compound	symmetry	case	theory	remark	result	expt.
(100)-oriented LiMgPdGa surface	F-43m	-	r2SCAN+rVV10	-	surface energy σ 1.31 J/m²	-
Nb3VSe6	P6322	-	DFT (r2SCAN)	-	compression modulus 81 GPa	-
(10-10)-oriented Nb2Be17 surface	R-3m	-	DFT (r2SCAN)	-	surface energy σ 2.75 J/m²	-
Ca48MnGe7O64	Fm-3m	-	hybrid DFT (HSE06)	-	calculated band gap 4.23 eV	-
Cd3Te2S	Cc	-	hybrid DFT (HSE06)	-	calculated band gap 1.55 eV	-
SmVO4	I41/a	-	hybrid DFT (HSE06)	without spin-orbit coupling	HSE06 Fermi surface complexity factor for electrons 2.3; HSE06 electron effective mass along the lightest direction 1.93 m_0; maximum eigenvalue of the electron effective mass tensor at the HSE06 level 5.42 m_0; smallest HSE06-calculated vertical energy difference between the electron band and the next band near the CB edge 0.00 eV; assured Nv*K* for electrons (HSE06) 2.2; assured electron density-of-states effective mass (HSE06) 3.43 m_0	-
V4AlC3 MAX phase	P63/mmc	(10-10) surface	RPBE	-	RPBE ΔE_ads(*O) -1.639 eV	-
Cd2OTe	I-42d	-	hybrid DFT (HSE06)	-	average volume per atom 23.8 Å³/atom	-
(100)-oriented GaZr6N3 surface	P21/m	-	DFT-LDA	-	electron work function 4.04 eV	-
Fe5Ga3	Fmm2	(111) surface	DFT (r2SCAN)	-	surface energy σ 1.55 J/m²	-
theta-Al2O3	-	-	DFT (PBEsol)	-	ρ 3.59 g/cm³; energy relative to the most stable decomposition products 38 meV/atom	density 3.69 g/cm³ (θ)
SmScO3	Pnma	-	DFT (PBEsol)	-	ΔE(f → empty bands) in the Hubbard-I limit 7.4 eV	-
(001)-oriented ScCu5Ga7 surface	Imm2	-	DFT (r2SCAN)	-	surface energy σ 1.03 J/m²	-
cubic BAs	F-43m	-	HSEsol	-	total magnetic moment per atom 0.00 μ_B/atom	-
Fe6Ga2Al	P-3m1	-	DFT (r2SCAN)	-	compression modulus 145 GPa	-
K30NaCuF32	Pm-3m	NSP calculation	PBE0	-	ΔHf -2.74 eV/atom	-
(301)-oriented Cu8Sn surface	I4/mmm	-	DFT (r2SCAN)	-	electron work function 4.77 eV	-
LiGeSbTe3	P3m1	-	DFT (r2SCAN)	-	r2SCAN high-frequency relative permittivity 24.27	-
Pt5SiSb	P4/mmm	-	DFT (r2SCAN)	-	average volume per atom 16.1 Å³/atom	-
Sr3Ga2O6	R-3	-	DFT (r2SCAN)	-	ΔHf -2.61 eV/atom	-
Au2WO4	P-1	element: W	DFT (r2SCAN)	-	average screening-induced shift of the tungsten 4f7/2 level 0.87 eV	-
Hf2CN	R-3m	-	DFT (r2SCAN)	-	average volume per atom 12.1 Å³/atom	-
La5Zr3N8	R-3m	-	DFT (r2SCAN)	-	ρ 7.21 g/cm³; energy relative to the most stable decomposition products 55 meV/atom; cohesive energy 6.34 eV/atom; density of states at the Fermi energy 0.26 per eV per atom	-
NaErS2	I41/amd	-	hybrid DFT (HSE06)	4f levels left out	calculated band gap 3.00 eV	-
CuSbS3	Pnma	-	r2SCAN+rVV10	-	ΔHf -0.20 eV/atom	-
(10-1)-oriented X1-La2SiO5 surface	-	-	band alignment (HSE06, as a correction to r2SCAN)	-	barrier height for electron injection from GaN (HSE06) 2.49 eV; HSE06 valence band offset (hole barrier) from GaN 0.52 eV; HSE06 limiting barrier height from GaN at the most stable surface 0.52 eV	-
Cs24Cr7VO28	P1	-	hybrid DFT (HSE06)	-	calculated band gap 2.85 eV	-
(01-15)-oriented Li2Cu3Zn surface	R-3m	-	DFT (r2SCAN)	-	electron work function 3.90 eV	-
(10-11)-oriented Cd2In2O5 surface	R3m	-	DFT (r2SCAN)	-	surface energy σ 1.13 J/m²	-
MgPtIn	F-43m	-	DFT (r2SCAN)	-	energy cost of the most favourable interchange of two atoms of different species 0.22 eV	-
Mg8Ir7VF48	R-3	-	DFT (r2SCAN)	-	average volume per atom 12.4 Å³/atom	-
(100)-oriented olivine-type Ca2GeO4 surface	-	against: SiC	DFT (r2SCAN)	-	semilocal IP 4.88 eV; electron affinity (semilocal DFT) 0.55 eV	-